First-principles data

the study of a defect (r2SCAN+rVV10, against HSE06's band edges) run on CuHgTeI (Pna21), H at an interstitial site finished: ΔE_f of the defect at midgap under optimal growth conditions for its formation = 1.65 eV
r²SCAN run on Si12O23 (P2) finished: B_0 = 29 GPa
HSE run on wurtzite-derived BeCN2 finished: calculated minimum direct band gap = 7.18 eV
band alignment in G0W0 (on r2SCAN's bands) run on BiScO4 (P2/c), (101) surface (remark: about 1.3 eV less on a face of like energy) finished: E_vac − E_VBM at the G0W0 level = 8.02 eV, depth of the G0W0 conduction band minimum below the vacuum level at the most stable surface = 5.30 eV
r2SCAN+rVV10 run on Ga2SbAs (I-42d) finished: V/N = 25.3 Å^3/atom
r²SCAN run on Zr2GeO6 (P2/c) finished: modulus of rigidity = 78 GPa, Young's modulus of elasticity = 206 GPa
HSE run on SiC (Pmc21) finished: calculated band gap = 3.21 eV [expt.: SiC (6H): band gap 3.02 eV (below 5 K)]
r2SCAN+rVV10 run on MgAuTe2 (P-3m1), (10-13) surface (remark: perhaps lowered by a distortion) finished: γ_surf = 0.29 J/m2
r²SCAN run on ZrCuP2 (P4/nmm) finished: crystallographic density D_x = 5.97 g cm⁻³, formation energy ΔE_cp relative to the most competing phases = 41 meV atom⁻¹, atomization energy per atom = 4.94 eV atom⁻¹, N(E_F) = 0.34 per eV per atom
r²SCAN run on ScTi4N4 (P-3m1) finished: crystallographic density D_x = 5.00 g cm⁻³, formation energy ΔE_cp relative to the most competing phases = 9 meV atom⁻¹, atomization energy per atom = 6.51 eV atom⁻¹, N(E_F) = 0.38 per eV per atom
r²SCAN run on NaMgZnBeScSe5 (R3m) finished: modulus of rigidity = 25 GPa, Young's modulus of elasticity = 65 GPa
r2SCAN+rVV10 run on Ca3C18F2 (P3m1) finished: elongation of the equilibrium crystal shape = 1, dominant facet family's share of the equilibrium crystal shape (ECS) area = 63 %, weighted surface energy of the Wulff shape = 1.11 J/m2